DFT results

r2SCAN molecular dynamics run on TaC(100) surface without adsorbates, recoil ejection of Ta from the surface, primary knock-on atom Ta, 0.18 Å deeper than the outermost atom, 5 Ta–C bonds to the slab, directed along the normal toward vacuum, 0.79 nm² cell, 0 K (remark: not checked against measurements) finished: estimated kinetic energy remaining in the outward motion of Ta once free of the surface, given a recoil of 14.68 eV = 0.40 eV, estimated kinetic energy remaining in the outward motion of Ta once free of the surface, given a recoil of 15.69 eV = 1.25 eV, estimated kinetic energy remaining in the outward motion of Ta once free of the surface, given a recoil of 18.32 eV = 3.66 eV